Computed values

monoclinic Cd1 Cu2 S2 Si1 Te2 (C2)
functional: r2SCAN
rms displacement of Cu along the a axis at 298 K: 0.132 angstrom
rms vibrational amplitude of Cu in the b direction at 298 K: 0.132 angstrom
√⟨u_c²⟩ of Cu at 298 K: 0.131 angstrom
rms displacement of Cd along the a axis at 298 K: 0.134 angstrom
rms vibrational amplitude of Cd in the b direction at 298 K: 0.124 angstrom
√⟨u_c²⟩ of Cd at 298 K: 0.124 angstrom

NaFeMo2O8 (C2/c)
functional: r²SCAN+U
rms displacement of Na along the a axis at 298 K: 0.171 angstrom
rms vibrational amplitude of Na in the b direction at 298 K: 0.134 angstrom
√⟨u_c²⟩ of Na at 298 K: 0.139 angstrom
rms displacement of Fe along the a axis at 298 K: 0.084 angstrom
rms vibrational amplitude of Fe in the b direction at 298 K: 0.094 angstrom
√⟨u_c²⟩ of Fe at 298 K: 0.102 angstrom

Sr5(AsO4)3F apatite
functional: r2SCAN
√⟨u_c²⟩ of F at 298 K: 0.206 angstrom
square root of the mean-square displacement (MSD) of F along an axis normal to c at 298 K: 0.106 angstrom

BaTi3(BO3)4 (C2)
functional: r²SCAN+U
rms displacement of B along the a axis at 298 K: 0.077 angstrom
rms vibrational amplitude of B in the b direction at 298 K: 0.069 angstrom
√⟨u_c²⟩ of B at 298 K: 0.072 angstrom
rms displacement of O along the a axis at 298 K: 0.092 angstrom
rms vibrational amplitude of O in the b direction at 298 K: 0.081 angstrom
√⟨u_c²⟩ of O at 298 K: 0.085 angstrom

monoclinic Ni1 O6 Si2 Sr1 (C2/c)
functional: r²SCAN+U
rms displacement of Si along the a axis at 298 K: 0.060 angstrom
rms vibrational amplitude of Si in the b direction at 298 K: 0.065 angstrom
√⟨u_c²⟩ of Si at 298 K: 0.060 angstrom
rms displacement of O along the a axis at 298 K: 0.081 angstrom
rms vibrational amplitude of O in the b direction at 298 K: 0.081 angstrom
√⟨u_c²⟩ of O at 298 K: 0.077 angstrom

tetragonal Ba1 Cu1 O5 Pr2 (P4/mbm)
functional: r2SCAN
√⟨u_c²⟩ of Ba at 298 K: 0.088 angstrom
square root of the mean-square displacement (MSD) of Ba along an axis normal to c at 298 K: 0.093 angstrom
√⟨u_c²⟩ of Pr at 298 K: 0.070 angstrom
square root of the mean-square displacement (MSD) of Pr along an axis normal to c at 298 K: 0.061 angstrom
√⟨u_c²⟩ of Cu at 298 K: 0.058 angstrom
square root of the mean-square displacement (MSD) of Cu along an axis normal to c at 298 K: 0.070 angstrom

stillwellite-type LaGeBO5 (P3_1)
functional: r2SCAN
√⟨u_c²⟩ of O at 298 K: 0.081 angstrom
square root of the mean-square displacement (MSD) of O along an axis normal to c at 298 K: 0.096 angstrom

Mg7Si8O22(O2) (C2/m)
functional: r2SCAN
rms displacement of Mg along the a axis at 298 K: 0.083 angstrom
rms vibrational amplitude of Mg in the b direction at 298 K: 0.074 angstrom
√⟨u_c²⟩ of Mg at 298 K: 0.075 angstrom
rms displacement of Si along the a axis at 298 K: 0.065 angstrom
rms vibrational amplitude of Si in the b direction at 298 K: 0.067 angstrom
√⟨u_c²⟩ of Si at 298 K: 0.063 angstrom

CrN2 (P-6m2)
functional: r2SCAN
√⟨u_c²⟩ of Cr at 298 K: 0.036 angstrom
square root of the mean-square displacement (MSD) of Cr along an axis normal to c at 298 K: 0.041 angstrom
√⟨u_c²⟩ of N at 298 K: 0.044 angstrom
square root of the mean-square displacement (MSD) of N along an axis normal to c at 298 K: 0.054 angstrom

monoclinic Cl4 Cr1 Li2 (C2/m)
functional: r²SCAN+U
rms displacement of Cl along the a axis at 298 K: 0.137 angstrom
rms vibrational amplitude of Cl in the b direction at 298 K: 0.119 angstrom
√⟨u_c²⟩ of Cl at 298 K: 0.137 angstrom

tetragonal Al1 Co4 Mn3 (I4/mmm)
functional: r2SCAN
√⟨u_c²⟩ of Mn at 298 K: 0.058 angstrom
square root of the mean-square displacement (MSD) of Mn along an axis normal to c at 298 K: 0.057 angstrom
√⟨u_c²⟩ of Co at 298 K: 0.059 angstrom
square root of the mean-square displacement (MSD) of Co along an axis normal to c at 298 K: 0.059 angstrom
√⟨u_c²⟩ of Al at 298 K: 0.063 angstrom
square root of the mean-square displacement (MSD) of Al along an axis normal to c at 298 K: 0.064 angstrom

tetragonal Ni1 O1 S1 Sr1 (P4/nmm)
functional: r2SCAN
√⟨u_c²⟩ of Sr at 298 K: 0.133 angstrom
square root of the mean-square displacement (MSD) of Sr along an axis normal to c at 298 K: 0.096 angstrom
√⟨u_c²⟩ of Ni at 298 K: 0.090 angstrom
square root of the mean-square displacement (MSD) of Ni along an axis normal to c at 298 K: 0.091 angstrom
√⟨u_c²⟩ of O at 298 K: 0.154 angstrom
square root of the mean-square displacement (MSD) of O along an axis normal to c at 298 K: 0.092 angstrom